Simulation summary

Crystal; System; Functional; Remark; Ga 2p core-level shift (CLS) from the mean Ga binding energy in the pristine film [eV]
amorphous InGaZnO4; "Ga atom (with a share of the trapped electrons; neighbours O at 1.84, 1.84 and 1.94 Å; nearest metal Ga at 2.60 Å; 2.92 Å from the defect) at an O vacancy holding one H (charge -1; as H on metal; the missing O was bonded to 1 In, 1 Ga and 1 Zn; nearest metals Zn at 2.0 Å, In at 2.1 Å, Ga at 2.2 Å, Ga at 2.6 Å and Ga at 2.9 Å)"; LAK ΔSCF on r2SCAN geometries; "not checked against measurements; a learned potential made the glass; it may ionize in a larger cell; metals trap two of the electrons, and in HSE06 such forms are almost never as stable as charge +1; without the cell's charged background, about 0.2 eV higher per unit of positive charge"; -0.73